α-Al2O3 (R-3c), Tc on Al's site, in its lowest form at each charge by DD-r²SCAN (remark: not checked against measurements) => relaxation volume of the defect with charge 0 7.8 Å³
wurtzite gallium nitride (#186), V(Ga)–B(Ga), minimum-energy configuration at every charge state by DD-r²SCAN (remark: the spin is unsure; not checked against measurements) => relaxation volume of the defect with charge 0 -9.3 Å³, strain derivative of the formation energy in charge state 0 under tensile biaxial strain in the (001) plane 157 meV/%, strain derivative of the defect formation energy for uniaxial stress along [100] (tensile strain positive), charge state 0, minimum over defect orientations 10 meV/%, strain derivative of the defect formation energy for uniaxial stress along [100] (tensile strain positive), charge state 0, maximum over defect orientations 80 meV/%
2H-aluminum nitride, Hf(Al)–Ca(Al), minimum-energy configuration at every charge state by r²SCAN (remark: not checked against measurements) => Ω_rel for q = +1 with EF at the valence-band maximum 19.5 Å³, ΔV_rel (q = +1, EF = EC) 26.2 Å³, sensitivity of the defect formation energy to biaxial tensile strain in the (001) plane, charge state +1, electron chemical potential at the VBM -396 meV/%, dE_f/dε for uniaxial stress ∥ [100] (ε > 0 in tension, q = +1, EF = E_VBM, min. over orientations) -165 meV/%, upper limit over orientations of the formation energy vs. tensile strain slope, uniaxial stress along [100], charge +1, Fermi energy at the valence band edge -129 meV/%
baddeleyite (zirconia), La(Zr)–Ge(Zr), minimum-energy configuration at every charge state by HSE (remark: not checked against measurements) => Ω_rel for q = -1 with EF at the valence-band maximum 8.6 Å³, ΔV_rel (q = -1, EF = EC) 9.2 Å³, sensitivity of the defect formation energy to biaxial tensile strain in the (001) plane, charge state -1, electron chemical potential at the VBM -73 meV/%, strain derivative of the defect formation energy under uniaxial tension along [100], charge state -1, Fermi level at the VBM -82 meV/%
zinc-blende ZnS (#216), Au(Zn) center, minimum-energy configuration at every charge state by r²SCAN (remark: not checked against measurements) => Ω_rel for q = -1 with EF at the valence-band maximum 5.3 Å³, ΔV_rel (q = -1, EF = EC) -4.0 Å³, sensitivity of the defect formation energy to biaxial tensile strain in the (001) plane, charge state -1, electron chemical potential at the VBM -21 meV/%, strain derivative of the defect formation energy under uniaxial tension along [110], charge state -1, Fermi level at the VBM -11 meV/%
diamond cubic Si (Fd-3m), Pt on Si's site next to Sn on Si's site, in its lowest form at each charge by DD-r²SCAN => Ω_rel for q = +1 with EF at the valence-band maximum 10.4 Å³, ΔV_rel (q = +1, EF = EC) 7.6 Å³, lower bound over defect orientations of the formation energy change per unit tensile biaxial strain in the (001) plane, charge +1, Fermi level at VBM -123 meV/%, maximum dE_f/dε over defect orientations for biaxial tensile strain in the (001) plane, q = +1, EF at the VBM -60 meV/%, dE_f/dε for uniaxial stress ∥ [110] (ε > 0 in tension, q = +1, EF = E_VBM, min. over orientations) -108 meV/%, upper limit over orientations of the formation energy vs. tensile strain slope, uniaxial stress along [110], charge +1, Fermi energy at the valence band edge -8 meV/%
sinoite (disilicon dinitride oxide), V(O)–B(Si), minimum-energy configuration at every charge state by HSE (remark: not checked against measurements) => relaxation volume of the defect with charge 0 -4.0 Å³
hafnon (hafnium silicate), La(Hf)–B(Si), minimum-energy configuration at every charge state by DD-r²SCAN (remark: the pair may not be bound; not checked against measurements) => Ω_rel for q = -2 with EF at the valence-band maximum 11.9 Å³, ΔV_rel (q = -2, EF = EC) 4.1 Å³, sensitivity of the defect formation energy to biaxial tensile strain in the (001) plane, charge state -2, electron chemical potential at the VBM -286 meV/%, dE_f/dε for uniaxial stress ∥ [100] (ε > 0 in tension, q = -2, EF = E_VBM, min. over orientations) -138 meV/%, upper limit over orientations of the formation energy vs. tensile strain slope, uniaxial stress along [100], charge -2, Fermi energy at the valence band edge -133 meV/%
4H-silicon carbide, Cl(C)–C(Si), minimum-energy configuration at every charge state by HSE (remark: not checked against measurements) => Ω_rel for q = +3 with EF at the valence-band maximum 1.6 Å³, ΔV_rel (q = +3, EF = EC) 2.8 Å³, sensitivity of the defect formation energy to biaxial tensile strain in the (001) plane, charge state +3, electron chemical potential at the VBM -196 meV/%, dE_f/dε for uniaxial stress ∥ [100] (ε > 0 in tension, q = +3, EF = E_VBM, min. over orientations) -113 meV/%, upper limit over orientations of the formation energy vs. tensile strain slope, uniaxial stress along [100], charge +3, Fermi energy at the valence band edge -6 meV/%
quartz (silica) (#154), Mg(Si)–C(O), minimum-energy configuration at every charge state by HSE (remark: depends on the cell's size; not checked against measurements) => Ω_rel for q = -1 with EF at the valence-band maximum -1.8 Å³, ΔV_rel (q = -1, EF = EC) -18.7 Å³
HfZrO4 (Pc), La on Zr's site next to Si on Hf's site, an ordered alloy, in its lowest form at each charge by r²SCAN (remark: not checked against measurements) => Ω_rel for q = -1 with EF at the valence-band maximum 15.8 Å³, ΔV_rel (q = -1, EF = EC) 13.7 Å³, sensitivity of the defect formation energy to biaxial tensile strain in the (001) plane, charge state -1, electron chemical potential at the VBM -323 meV/%, strain derivative of the defect formation energy under uniaxial tension along [100], charge state -1, Fermi level at the VBM -103 meV/%
cubic boron arsenide (#216), Hᵢ–Si(B), minimum-energy configuration at every charge state by r²SCAN (remark: not checked against measurements) => relaxation volume of the defect with charge 0 16.2 Å³, strain derivative of the formation energy in charge state 0 under tensile biaxial strain in the (001) plane -219 meV/%, strain derivative of the defect formation energy for uniaxial stress along [110] (tensile strain positive), charge state 0, minimum over defect orientations -137 meV/%, strain derivative of the defect formation energy for uniaxial stress along [110] (tensile strain positive), charge state 0, maximum over defect orientations -79 meV/%
monoclinic hafnium oxide, V(O)–La(Hf), minimum-energy configuration at every charge state by DD-r²SCAN (remark: not checked against measurements) => Ω_rel for q = -1 with EF at the valence-band maximum 10.2 Å³, ΔV_rel (q = -1, EF = EC) 9.0 Å³, sensitivity of the defect formation energy to biaxial tensile strain in the (001) plane, charge state -1, electron chemical potential at the VBM -205 meV/%, strain derivative of the defect formation energy under uniaxial tension along [100], charge state -1, Fermi level at the VBM -94 meV/%
zinc-blende gallium arsenide (#216), Zn(Ga)–N(As), minimum-energy configuration at every charge state by DD-r²SCAN => Ω_rel for q = -1 with EF at the valence-band maximum -29.9 Å³, ΔV_rel (q = -1, EF = EC) -48.0 Å³, sensitivity of the defect formation energy to biaxial tensile strain in the (001) plane, charge state -1, electron chemical potential at the VBM 160 meV/%, dE_f/dε for uniaxial stress ∥ [110] (ε > 0 in tension, q = -1, EF = E_VBM, min. over orientations) 74 meV/%, upper limit over orientations of the formation energy vs. tensile strain slope, uniaxial stress along [110], charge -1, Fermi energy at the valence band edge 83 meV/%
argutite (germanium dioxide), Si(Ge)–Ga(Ge), minimum-energy configuration at every charge state by HSE (remark: not checked against measurements) => Ω_rel for q = -1 with EF at the valence-band maximum -1.6 Å³, ΔV_rel (q = -1, EF = EC) -10.1 Å³, sensitivity of the defect formation energy to biaxial tensile strain in the (001) plane, charge state -1, electron chemical potential at the VBM 21 meV/%, strain derivative of the defect formation energy under uniaxial tension along [100], charge state -1, Fermi level at the VBM 6 meV/%
diamond-cubic germanium, Fᵢ–Al(Ge), minimum-energy configuration at every charge state by DD-r²SCAN => Ω_rel for q = -2 with EF at the valence-band maximum 11.1 Å³, ΔV_rel (q = -2, EF = EC) -4.4 Å³, sensitivity of the defect formation energy to biaxial tensile strain in the (001) plane, charge state -2, electron chemical potential at the VBM -67 meV/%, dE_f/dε for uniaxial stress ∥ [110] (ε > 0 in tension, q = -2, EF = E_VBM, min. over orientations) -53 meV/%, upper limit over orientations of the formation energy vs. tensile strain slope, uniaxial stress along [110], charge -2, Fermi energy at the valence band edge -12 meV/%
α-calcium fluoride, Y(Ca)–Na(Ca), minimum-energy configuration at every charge state by r²SCAN (remark: not checked against measurements) => Ω_rel for q = +1 with EF at the valence-band maximum 1.7 Å³, ΔV_rel (q = +1, EF = EC) 12.5 Å³
ZrSiO₄ (zirconium silicate) (#141), P(Si)–P(Si), minimum-energy configuration at every charge state by HSE (remark: the pair may not be bound; not checked against measurements) => Ω_rel for q = -2 with EF at the valence-band maximum 11.0 Å³, ΔV_rel (q = -2, EF = EC) 2.2 Å³, sensitivity of the defect formation energy to biaxial tensile strain in the (001) plane, charge state -2, electron chemical potential at the VBM -66 meV/%, dE_f/dε for uniaxial stress ∥ [100] (ε > 0 in tension, q = -2, EF = E_VBM, min. over orientations) -39 meV/%, upper limit over orientations of the formation energy vs. tensile strain slope, uniaxial stress along [100], charge -2, Fermi energy at the valence band edge -24 meV/%
Ni2Al3 (P-3m1), I trapped at a vacancy of Ni, I next to 4 Ni and 5 Al, one Al atom moved from its own site to a site of Ni by r²SCAN (remark: rough, from a coarse k-mesh) => relaxation volume 20.1 Å³
Ti (titanium) (#194), Pᵢ migration, top of the in-plane migration barrier, (001) plane, 6-fold Ti-coordinated P, host Ti off-lattice by r²SCAN (remark: rough, from a coarse k-mesh) => relaxation volume 17.7 Å³
CoSi₂ (cobalt disilicide) (#225), P trapped at a vacancy of Si, P coordination: 4 Co + 6 Si by r²SCAN (remark: rough, from a coarse k-mesh) => relaxation volume -1.3 Å³
rock-salt tantalum carbide, Ir(Ta) center by r²SCAN (remark: not checked against measurements) => relaxation volume -0.6 Å³, strain derivative of the formation energy under tensile biaxial strain in the (001) plane 22 meV/%, formation energy change per unit tensile strain under [100] uniaxial stress 9 meV/%
titanium aluminum nitride (Ti₂AlN) (#194), O trapped at a vacancy of Al, nearest neighbors of O: 3 Ti by r²SCAN (remark: rough, from a coarse k-mesh) => relaxation volume 2.2 Å³
AuAl₂ (purple plague) (#225), Sᵢ migration, S on an Au site with the Au atom pushed out at rest, highest saddle for 3D diffusion, S coordinated by 2 Al and 2 Au, host Al displaced from lattice sites by r²SCAN (remark: rough, from a coarse k-mesh) => relaxation volume 24.0 Å³
W2C (P-31m), interstitial F, most stable site, F next to 8 C and 6 W by r²SCAN (remark: rough, from a coarse k-mesh) => relaxation volume 7.3 Å³
monoclinic gallium oxide, V(Ga)–Ti(Ga), minimum-energy configuration at every charge state by DD-r²SCAN (remark: not checked against measurements) => Ω_rel for q = -2 with EF at the valence-band maximum 2.7 Å³, ΔV_rel (q = -2, EF = EC) -11.7 Å³, sensitivity of the defect formation energy to biaxial tensile strain in the (001) plane, charge state -2, electron chemical potential at the VBM 32 meV/%, strain derivative of the defect formation energy under uniaxial tension along [100], charge state -2, Fermi level at the VBM -90 meV/%
RhAl (Pm-3m), S trapped at a vacancy of Al, S next to 8 Rh and 5 Al by r²SCAN (remark: rough, from a coarse k-mesh) => relaxation volume 4.8 Å³
cubic Y2O3 (Ia-3), Al on Y's site next to Hf on Y's site, in its lowest form at each charge by DD-r²SCAN (remark: not checked against measurements) => Ω_rel for q = +1 with EF at the valence-band maximum -16.7 Å³, ΔV_rel (q = +1, EF = EC) -12.0 Å³, lower bound over defect orientations of the formation energy change per unit tensile biaxial strain in the (001) plane, charge +1, Fermi level at VBM 140 meV/%, maximum dE_f/dε over defect orientations for biaxial tensile strain in the (001) plane, q = +1, EF at the VBM 183 meV/%, dE_f/dε for uniaxial stress ∥ [110] (ε > 0 in tension, q = +1, EF = E_VBM, min. over orientations) -18 meV/%, upper limit over orientations of the formation energy vs. tensile strain slope, uniaxial stress along [110], charge +1, Fermi energy at the valence band edge 131 meV/%
β-silicon nitride (#176), Hᵢ–Mg(Si), minimum-energy configuration at every charge state by DD-r²SCAN (remark: not checked against measurements) => Ω_rel for q = -1 with EF at the valence-band maximum 10.6 Å³, ΔV_rel (q = -1, EF = EC) 8.4 Å³, sensitivity of the defect formation energy to biaxial tensile strain in the (001) plane, charge state -1, electron chemical potential at the VBM -235 meV/%, dE_f/dε for uniaxial stress ∥ [100] (ε > 0 in tension, q = -1, EF = E_VBM, min. over orientations) -101 meV/%, upper limit over orientations of the formation energy vs. tensile strain slope, uniaxial stress along [100], charge -1, Fermi energy at the valence band edge -18 meV/%
periclase (magnesium oxide), Hᵢ–Ti(Mg), minimum-energy configuration at every charge state by DD-r²SCAN (remark: not checked against measurements) => Ω_rel for q = -1 with EF at the valence-band maximum 13.0 Å³, ΔV_rel (q = -1, EF = EC) 2.7 Å³
tantalum nitride (Ta₅N₆) (#193), Cᵢ migration, C on the N site with that atom kicked out in the ground state, at the highest saddle point for 3D diffusion, where C has 3 N and 4 Ta neighbors by r²SCAN (remark: the real crystal is probably full of vacancies, unlike this ideal one; rough, from a coarse k-mesh) => relaxation volume 10.6 Å³
ZrC (zirconium carbide) (#225), Bᵢ migration, highest saddle point along the three-dimensional migration path, B with 2 C in its first coordination shell by r²SCAN (remark: rough, from a coarse k-mesh) => relaxation volume 10.5 Å³